Computed values

lautite (CuAsS); TPSS; density of states within about 0.4 eV of the Fermi level: 0.089 states/eV per atom
In4GaAs2Sb3 (010) (space group Cm), 8.9 Å slab; DFT-r2SCAN; electron affinity: 3.75 eV
GaAl2Bi3 intermetallic (space group Imm2), (010) face, 20.2 Å slab; DFT-r2SCAN; surface energy: 0.50 J/m²
ordered Ta0.5Nb0.5N (space group P-6m2), neutral vacant nitrogen site (Vac_{N}), 36-atom host supercell; DFT-PBE (remark: doubtful); density of states within about 0.4 eV of the Fermi level: 0.193 states/eV per atom
NaBi (space group P4/mmm), (101) surface, 16.9 Å film; LDA+SOC (remark: doubtful: it includes the strain energy of another functional's geometry); surface energy: 0.33 J/m²
Nb2RuPt intermetallic (space group P4/mmm), (110) face, 4.0 Å slab; DFT-r2SCAN; mean distance to the nearest neighbour: 2.618 Å; distance between the film's outermost nuclei: 1.993 Å; shortest distance between two atoms: 2.593 Å
tetragonal CsAuBr3, neutral vacant gold site (Vac_{Au}) (4-fold site), 30-atom supercell, elemental reference states; DFT (LDA) (remark: doubtful); formation energy: 0.25 eV
D022 NbPd3 (space group I4/mmm), (100) surface, 5.9 Å film; DFT-r2SCAN; density of states within about 0.2 eV of the Fermi level: 0.912 states/eV per atom
ordered Sr0.375Ca0.625 (space group I4/mmm); BLYP; density of states within about 0.4 eV of the Fermi level: 1.289 states/eV per atom
SnSi4CGe4 (space group Cm), neutral vacant germanium site (Vac_{Ge}) (site 4 of 4), 30-atom host supercell; DFT-PBEsol; density of states within about 0.4 eV of the Fermi level: 0.267 states/eV per atom
GaS, sheet; DFT-HSE06; computed widest gap near the Fermi level: 3.353 eV; computed gap between filled and empty levels: 3.353 eV
Si2P2S (space group Cmc21), neutral vacant phosphorus site (Vac_{P}), 30-atom supercell, elemental reference states; DFT-PBEsol; formation energy: 2.40 eV